DFT results

Task: estimate the r²SCAN+rVV10 result for MnCrS2 [C2/m].
Answer: atomic volume 16.8 Å³ per atom